Calculated properties

1. copper-doped ZnTe with a dopant concentration of 10^16.9 cm⁻³, grown at 650 °C and anion share 0.93: VASP (PBEsol with hybrid band edges) (remark: in holes, at the solubility limit) log₁₀(doping limit/cm⁻³) 18.36